Relaxed structures from a DFT study of interstitial V at the 30° Shockley partial in Si (Fd-3m)

They can include metastable forms and reference structures, such as a clean host or a free molecule. Learned potentials proposed many of the starting structures, and made any amorphous part.

The defect in the dipole's cell (Si576V, charge +1, net moment 4 μB), relaxed in r2SCAN:
577
Lattice="20.5541 -18.8822 0.9265 19.5229 18.8822 -0.7957 0 0 15.3992" pbc="T T T"
Si 12.002 9.009 -0.34
Si 27.567 9.824 -0.264
Si 16.5 5.889 -0.152
Si 25.383 6.67 -0.177
Si 25.363 9.018 -0.185
Si 14.232 9.809 -0.202
Si 14.245 12.179 -0.19
Si 16.55 3.532 -0.086
Si 23.227 3.53 -0.074
Si 23.174 5.882 -0.126
Si 18.726 6.667 -0.124
Si 18.707 9.023 -0.139
Si 20.931 9.805 -0.134
Si 20.938 12.161 -0.105
Si 23.158 12.947 -0.131
Si 16.494 12.951 -0.113
Si 16.563 15.309 -0.053
Si 23.194 15.303 -0.065
Si 21.019 2.741 -0.049
Si 18.806 16.108 -0.017
Si 12.38 -0.412 0.14
Si 18.914 -0.397 0.08
Si 14.552 0.387 0.067
Si 21.119 0.387 0.059
Si 25.754 -2.744 0.246
Si 30.289 -3.397 0.335
Si 12.422 -2.779 0.266
Si 10.288 -6.035 0.436
Si 10.284 -3.727 0.437
Si 30.295 -5.857 0.472
Si 8.048 -6.727 0.556
Si 5.878 -2.775 0.671
Si 32.606 -2.657 0.771
Si 5.952 -0.395 0.849
Si 3.788 0.406 0.941
Si 39.555 -0.407 1.068
Si 37.367 0.403 1.119
Si 4.063 2.76 1.163
Si 6.331 3.522 1.243
Si 32.839 -0.346 1.299
Si 6.37 5.885 1.318
Si 33.12 3.615 1.437
Si 33.136 5.953 1.481
Si 8.62 6.627 1.518
Si 28.701 6.718 1.608
Si 28.689 9.056 1.631
Si 10.874 9.73 1.582
Si 9.186 -0.626 1.717
Si 10.95 2.691 1.68
Si 30.912 2.882 1.653
Si 13.139 5.873 1.68
Si 26.507 5.896 1.736
Si 15.357 9.032 1.736
Si 24.254 9.798 1.75
Si 24.352 2.745 1.849
Si 13.175 3.511 1.761
Si 26.55 3.543 1.785
Si 19.843 5.881 1.809
Si 15.367 6.668 1.758
Si 22.061 6.663 1.799
Si 22.038 9.016 1.787
Si 17.59 9.809 1.783
Si 24.254 12.146 1.775
Si 17.605 12.168 1.812
Si 19.836 12.952 1.829
Si 28.854 -0.377 1.933
Si 24.479 0.391 1.934
Si 17.68 2.744 1.861
Si 19.897 3.526 1.866
Si 19.888 15.309 1.901
Si 22.114 16.106 1.884
Si 15.597 -0.4 2.041
Si 22.273 -0.4 1.974
Si 11.246 0.365 2.037
Si 17.802 0.392 2.002
Si 17.967 -16.11 2.098
Si 20.193 -15.318 2.079
Si 20.176 -3.535 2.11
Si 15.725 -2.754 2.127
Si 22.393 -2.752 2.114
Si 20.24 -12.961 2.151
Si 15.824 -12.153 2.206
Si 22.47 -12.179 2.167
Si 15.822 -9.805 2.23
Si 22.484 -9.82 2.195
Si 18.038 -9.024 2.192
Si 24.717 -9.044 2.241
Si 18.014 -6.672 2.179
Si 24.7 -6.682 2.219
Si 13.57 -5.905 2.243
Si 20.231 -5.889 2.168
Si 13.527 -3.552 2.192
Si 26.905 -3.539 2.206
Si 11.388 -9.063 2.349
Si 26.931 -5.898 2.294
Si 9.169 -2.886 2.328
Si 29.126 -2.705 2.294
Si 30.904 0.624 2.276
Si 29.174 -9.875 2.399
Si 11.375 -6.726 2.372
V 31.38 -4.367 2.371
Si 31.424 -6.809 2.463
Si 6.942 -5.958 2.5
Si 6.961 -3.62 2.546
Si 33.684 -5.903 2.656
Si 7.256 0.362 2.698
Si 33.771 -3.483 2.758
Si 36.048 -2.756 2.813
Si 2.718 -0.408 2.86
Si 0.529 0.4 2.913
Si 36.301 -0.401 3.045
Si 34.14 0.403 3.15
Si 7.477 2.702 3.152
Si 34.207 2.782 3.316
Si 32.029 6.72 3.426
Si 9.748 3.426 3.537
Si 29.794 3.721 3.544
Si 9.752 5.817 3.48
Si 29.789 6.029 3.544
Si 11.992 6.627 3.585
Si 12.004 9.005 3.553
Si 14.23 9.824 3.645
Si 27.582 9.81 3.585
Si 14.319 2.733 3.728
Si 27.658 2.767 3.708
Si 16.495 5.884 3.699
Si 23.183 5.882 3.721
Si 18.721 6.665 3.726
Si 25.394 6.673 3.669
Si 18.707 9.022 3.71
Si 25.369 9.023 3.664
Si 20.931 9.806 3.714
Si 14.241 12.202 3.684
Si 20.944 12.163 3.742
Si 23.167 12.949 3.716
Si 16.492 12.957 3.738
Si 27.701 0.396 3.828
Si 21.027 2.742 3.799
Si 16.543 3.526 3.765
Si 23.235 3.528 3.773
Si 16.551 15.314 3.829
Si 23.215 15.307 3.78
Si 18.792 16.11 3.839
Si 18.956 -0.395 3.917
Si 25.527 -0.399 3.906
Si 14.439 0.384 3.948
Si 21.161 0.39 3.896
Si 21.277 -16.114 3.998
Si 16.891 -15.306 4.048
Si 23.519 -15.323 4.022
Si 19.056 -2.748 4.025
Si 12.226 -0.43 4.047
Si 16.92 -12.95 4.113
Si 23.574 -12.964 4.096
Si 19.14 -12.168 4.086
Si 19.145 -9.812 4.114
Si 21.369 -9.032 4.117
Si 21.347 -6.676 4.101
Si 16.902 -5.89 4.104
Si 23.573 -5.898 4.129
Si 16.848 -3.539 4.051
Si 23.525 -3.543 4.059
Si 12.415 -2.775 4.123
Si 25.746 -2.746 4.093
Si 25.817 -12.192 4.161
Si 12.509 -9.831 4.245
Si 25.838 -9.825 4.181
Si 14.714 -9.026 4.165
Si 14.692 -6.678 4.156
Si 28.079 -6.67 4.243
Si 28.079 -9.05 4.302
Si 10.244 -5.915 4.293
Si 10.224 -3.554 4.3
Si 8.045 -6.726 4.407
Si 30.322 -5.877 4.376
Si 30.354 -3.415 4.39
Si 5.918 -2.794 4.513
Si 6.132 -0.432 4.637
Si 32.657 -2.696 4.709
Si 3.926 0.39 4.745
Si 30.943 0.622 4.727
Si 39.499 -0.405 4.96
Si 37.309 0.404 5.032
Si 4.084 2.754 5.003
Si 33.002 -0.368 5.052
Si 6.347 3.517 5.077
Si 6.384 5.885 5.16
Si 33.137 3.622 5.262
Si 33.141 5.958 5.328
Si 30.935 2.875 5.378
Si 8.631 6.641 5.364
Si 10.875 9.834 5.435
Si 10.923 2.677 5.546
Si 13.131 5.859 5.539
Si 28.697 6.723 5.507
Si 28.688 9.059 5.505
Si 13.16 3.493 5.618
Si 26.544 3.544 5.634
Si 26.502 5.898 5.591
Si 15.36 6.663 5.606
Si 22.062 6.663 5.644
Si 15.356 9.03 5.582
Si 22.038 9.015 5.635
Si 17.59 9.805 5.631
Si 24.253 9.796 5.598
Si 24.249 12.144 5.629
Si 28.989 -0.343 5.689
Si 17.685 2.746 5.707
Si 24.346 2.745 5.706
Si 19.9 3.528 5.712
Si 19.845 5.882 5.656
Si 17.609 12.164 5.659
Si 19.84 12.952 5.674
Si 19.895 15.309 5.745
Si 22.124 16.107 5.723
Si 15.632 -0.401 5.845
Si 17.828 0.393 5.822
Si 24.445 0.391 5.828
Si 20.187 -15.316 5.938
Si 22.248 -0.401 5.852
Si 17.959 -16.108 5.96
Si 20.237 -12.958 6.005
Si 22.467 -12.174 6.021
Si 22.485 -9.814 6.046
Si 18.039 -9.023 6.044
Si 18.013 -6.671 6.032
Si 20.23 -5.889 6.02
Si 13.533 -3.556 6.04
Si 20.175 -3.536 5.962
Si 15.73 -2.754 5.968
Si 22.392 -2.753 5.966
Si 11.089 0.345 5.987
Si 15.829 -12.15 6.052
Si 15.823 -9.802 6.08
Si 24.719 -9.036 6.095
Si 24.711 -6.673 6.067
Si 13.575 -5.908 6.085
Si 26.947 -5.885 6.145
Si 26.895 -3.519 6.059
Si 11.388 -9.066 6.175
Si 11.378 -6.73 6.172
Si 29.116 -2.671 6.185
Si 29.201 -9.858 6.252
Si 31.463 -6.664 6.33
Si 9.143 -2.875 6.306
Si 6.935 -5.961 6.354
Si 6.943 -3.624 6.425
Si 33.698 -5.887 6.536
Si 33.757 -3.522 6.63
Si 36.011 -2.755 6.691
Si 2.781 -0.406 6.658
Si 0.59 0.4 6.725
Si 7.091 0.392 6.651
Si 36.161 -0.391 6.943
Si 9.141 -0.623 6.961
Si 7.448 2.721 7.021
Si 33.96 0.441 7.063
Si 34.166 2.799 7.176
Si 9.746 5.826 7.332
Si 32.031 6.721 7.275
Si 9.732 3.438 7.393
Si 29.851 3.551 7.382
Si 29.832 5.911 7.387
Si 11.985 6.644 7.43
Si 11.996 9.024 7.384
Si 27.567 9.825 7.435
Si 16.5 5.89 7.546
Si 25.383 6.67 7.52
Si 25.362 9.019 7.513
Si 14.234 9.809 7.498
Si 14.266 12.176 7.526
Si 27.846 0.424 7.631
Si 14.333 2.732 7.575
Si 21.019 2.741 7.65
Si 27.661 2.77 7.554
Si 16.551 3.533 7.612
Si 23.227 3.53 7.623
Si 23.173 5.882 7.572
Si 18.726 6.667 7.575
Si 18.708 9.024 7.561
Si 20.931 9.805 7.564
Si 20.938 12.162 7.594
Si 23.158 12.947 7.568
Si 16.506 12.954 7.587
Si 23.194 15.303 7.635
Si 25.635 -0.395 7.727
Si 16.572 15.313 7.666
Si 18.81 16.108 7.688
Si 21.292 -16.114 7.841
Si 12.38 -0.413 7.84
Si 18.914 -0.397 7.778
Si 14.553 0.386 7.767
Si 21.118 0.387 7.756
Si 16.868 -15.308 7.904
Si 23.532 -15.324 7.863
Si 23.581 -12.965 7.939
Si 19.134 -12.17 7.938
Si 16.84 -3.537 7.902
Si 23.525 -3.536 7.911
Si 19.047 -2.749 7.875
Si 16.912 -12.952 7.965
Si 25.824 -12.196 8.005
Si 19.146 -9.813 7.964
Si 25.843 -9.827 8.029
Si 14.708 -9.03 8.016
Si 21.37 -9.031 7.968
Si 14.682 -6.681 8.008
Si 21.353 -6.674 7.95
Si 16.892 -5.89 7.956
Si 23.58 -5.893 7.977
Si 12.422 -2.78 7.965
Si 25.748 -2.745 7.951
Si 12.494 -9.815 8.096
Si 28.081 -9.045 8.148
Si 28.086 -6.664 8.1
Si 10.287 -6.035 8.135
Si 10.283 -3.727 8.136
Si 30.319 -5.839 8.203
Si 30.338 -3.448 8.155
Si 8.047 -6.727 8.255
Si 5.878 -2.775 8.371
Si 32.604 -2.704 8.537
Si 5.953 -0.394 8.549
Si 3.789 0.408 8.642
Si 39.557 -0.406 8.77
Si 37.368 0.403 8.827
Si 4.065 2.763 8.863
Si 6.333 3.527 8.943
Si 32.825 -0.365 8.989
Si 6.376 5.892 9.018
Si 33.117 3.618 9.139
Si 33.134 5.955 9.183
Si 8.625 6.644 9.217
Si 28.7 6.72 9.309
Si 28.688 9.058 9.331
Si 10.874 9.837 9.277
Si 9.186 -0.626 9.416
Si 10.95 2.691 9.379
Si 30.909 2.882 9.352
Si 13.138 5.876 9.38
Si 26.505 5.9 9.434
Si 15.359 9.028 9.435
Si 24.254 9.797 9.449
Si 24.349 2.747 9.548
Si 13.174 3.513 9.461
Si 26.545 3.549 9.482
Si 19.843 5.881 9.509
Si 15.368 6.667 9.457
Si 22.06 6.663 9.498
Si 22.038 9.016 9.486
Si 17.591 9.808 9.483
Si 24.253 12.146 9.475
Si 17.61 12.167 9.514
Si 19.839 12.952 9.53
Si 28.834 -0.371 9.638
Si 24.475 0.393 9.633
Si 17.68 2.745 9.56
Si 19.898 3.526 9.565
Si 19.893 15.309 9.604
Si 22.117 16.106 9.585
Si 15.598 -0.401 9.74
Si 22.27 -0.399 9.673
Si 11.246 0.365 9.736
Si 17.802 0.392 9.701
Si 17.968 -16.11 9.799
Si 20.194 -15.317 9.78
Si 20.173 -3.534 9.81
Si 15.726 -2.754 9.826
Si 22.388 -2.751 9.813
Si 20.241 -12.96 9.851
Si 15.823 -12.152 9.906
Si 22.471 -12.178 9.867
Si 15.822 -9.804 9.93
Si 22.485 -9.819 9.895
Si 18.038 -9.024 9.892
Si 24.717 -9.041 9.942
Si 18.014 -6.671 9.878
Si 24.705 -6.68 9.918
Si 13.57 -5.905 9.942
Si 20.231 -5.888 9.866
Si 13.527 -3.552 9.891
Si 26.899 -3.528 9.913
Si 11.387 -9.063 10.049
Si 26.935 -5.891 9.995
Si 9.169 -2.886 10.028
Si 29.12 -2.699 9.995
Si 30.892 0.623 9.961
Si 29.2 -9.856 10.1
Si 11.375 -6.725 10.071
Si 31.452 -6.663 10.159
Si 6.941 -5.958 10.2
Si 6.96 -3.62 10.246
Si 33.698 -5.902 10.36
Si 33.75 -3.538 10.437
Si 7.257 0.363 10.397
Si 36.017 -2.769 10.518
Si 2.719 -0.408 10.56
Si 0.53 0.4 10.614
Si 36.292 -0.414 10.741
Si 34.129 0.389 10.838
Si 7.478 2.703 10.851
Si 34.202 2.771 11.012
Si 32.028 6.722 11.126
Si 9.748 3.429 11.235
Si 29.793 3.722 11.243
Si 9.753 5.821 11.175
Si 29.788 6.03 11.244
Si 11.994 9.025 11.229
Si 11.988 6.644 11.276
Si 14.23 9.812 11.347
Si 27.582 9.81 11.285
Si 14.319 2.733 11.426
Si 27.652 2.779 11.407
Si 16.495 5.883 11.399
Si 23.183 5.882 11.421
Si 18.722 6.664 11.426
Si 25.393 6.674 11.37
Si 18.707 9.022 11.41
Si 25.369 9.023 11.364
Si 20.931 9.806 11.415
Si 14.254 12.181 11.369
Si 20.944 12.163 11.444
Si 23.167 12.949 11.417
Si 16.495 12.955 11.44
Si 27.688 0.415 11.524
Si 21.027 2.743 11.499
Si 16.544 3.525 11.465
Si 23.235 3.528 11.473
Si 16.552 15.314 11.515
Si 23.217 15.306 11.481
Si 18.791 16.108 11.54
Si 18.956 -0.394 11.617
Si 25.52 -0.395 11.606
Si 14.44 0.384 11.647
Si 21.161 0.39 11.596
Si 21.278 -16.114 11.697
Si 16.886 -15.31 11.747
Si 23.52 -15.322 11.722
Si 19.055 -2.748 11.725
Si 12.226 -0.43 11.746
Si 16.918 -12.954 11.812
Si 23.575 -12.963 11.795
Si 19.138 -12.17 11.785
Si 19.144 -9.814 11.813
Si 21.368 -9.033 11.816
Si 21.346 -6.677 11.8
Si 16.903 -5.89 11.804
Si 23.57 -5.898 11.826
Si 16.848 -3.539 11.752
Si 23.515 -3.542 11.759
Si 12.415 -2.776 11.822
Si 25.731 -2.742 11.791
Si 25.817 -12.19 11.859
Si 12.509 -9.83 11.945
Si 25.841 -9.823 11.88
Si 14.714 -9.026 11.865
Si 14.693 -6.677 11.855
Si 28.088 -6.664 11.944
Si 28.081 -9.044 11.995
Si 10.244 -5.915 11.993
Si 30.325 -5.843 12.041
Si 10.225 -3.554 12
Si 30.353 -3.457 11.968
Si 8.045 -6.726 12.107
Si 5.919 -2.794 12.214
Si 6.133 -0.433 12.336
Si 32.631 -2.725 12.351
Si 3.926 0.39 12.445
Si 30.937 0.619 12.413
Si 32.985 -0.398 12.733
Si 39.496 -0.407 12.658
Si 37.304 0.4 12.723
Si 4.084 2.754 12.702
Si 6.347 3.516 12.776
Si 6.384 5.884 12.858
Si 33.135 3.618 12.956
Si 33.141 5.955 13.026
Si 30.934 2.87 13.073
Si 8.63 6.64 13.061
Si 10.87 9.835 13.123
Si 10.922 2.677 13.243
Si 13.13 5.861 13.228
Si 28.697 6.723 13.207
Si 28.688 9.059 13.206
Si 13.159 3.494 13.314
Si 26.543 3.547 13.337
Si 26.501 5.9 13.293
Si 15.361 6.66 13.308
Si 22.062 6.663 13.345
Si 15.355 9.024 13.282
Si 22.038 9.015 13.335
Si 17.589 9.803 13.332
Si 24.253 9.796 13.299
Si 24.25 12.144 13.33
Si 28.978 -0.333 13.374
Si 17.685 2.746 13.407
Si 24.346 2.746 13.408
Si 19.9 3.527 13.413
Si 19.846 5.881 13.356
Si 17.606 12.162 13.359
Si 19.838 12.951 13.377
Si 19.896 15.308 13.443
Si 22.124 16.106 13.424
Si 15.632 -0.401 13.545
Si 17.828 0.394 13.522
Si 24.444 0.393 13.53
Si 20.185 -15.317 13.636
Si 22.247 -0.401 13.553
Si 17.957 -16.113 13.657
Si 20.236 -12.96 13.704
Si 22.465 -12.175 13.719
Si 22.483 -9.816 13.745
Si 18.039 -9.023 13.743
Si 18.012 -6.671 13.732
Si 20.229 -5.89 13.72
Si 13.533 -3.555 13.74
Si 20.173 -3.536 13.663
Si 26.889 -3.52 13.749
Si 15.73 -2.754 13.668
Si 22.389 -2.753 13.668
Si 11.089 0.346 13.686
Si 15.828 -12.151 13.751
Si 15.823 -9.803 13.78
Si 24.717 -9.038 13.791
Si 24.705 -6.675 13.765
Si 13.575 -5.907 13.785
Si 26.937 -5.886 13.834
Si 29.108 -2.67 13.764
Si 29.198 -9.86 13.945
Si 11.388 -9.066 13.875
Si 11.378 -6.73 13.872
Si 31.446 -6.663 14.004
Si 9.144 -2.875 14.006
Si 6.936 -5.961 14.055
Si 6.944 -3.624 14.125
Si 33.686 -5.9 14.21
Si 33.74 -3.535 14.282
Si 35.999 -2.758 14.371
Si 2.78 -0.407 14.356
Si 0.588 0.399 14.422
Si 7.091 0.391 14.35
Si 36.158 -0.396 14.635
Si 9.142 -0.623 14.661
Si 33.953 0.428 14.743
Si 7.448 2.72 14.72
Si 34.162 2.791 14.868
Si 9.744 5.823 15.028
Si 32.031 6.72 14.973
Si 9.732 3.436 15.091
Si 29.854 3.546 15.08
Si 29.833 5.908 15.087
Si 11.986 6.631 15.125
Si 27.852 0.418 15.328
Si 14.332 2.734 15.273
Si 27.664 2.766 15.255
Si 25.639 -0.395 15.427
Si 21.291 -16.115 15.54
Si 16.865 -15.313 15.6
Si 23.531 -15.325 15.562
Si 23.58 -12.966 15.638
Si 19.133 -12.172 15.637
Si 16.84 -3.537 15.603
Si 23.528 -3.537 15.61
Si 19.047 -2.75 15.577
Si 16.91 -12.956 15.664
Si 25.822 -12.199 15.703
Si 19.144 -9.815 15.664
Si 25.839 -9.83 15.726
Si 14.708 -9.031 15.715
Si 21.369 -9.032 15.667
Si 14.682 -6.681 15.708
Si 21.351 -6.675 15.65
Si 16.892 -5.89 15.656
Si 23.578 -5.894 15.675
Si 12.494 -9.816 15.795
Si 28.078 -9.049 15.839
Si 28.067 -6.667 15.793
